When Cs2IrH4F10 in P21/c, No. 14 is calculated with r2SCAN meta-GGA, the net magnetization is 0.046 T.
We ran r2SCAN meta-GGA on AgCu2InF8 in I-4, No. 82 and found that its net magnetization is 0.16 T.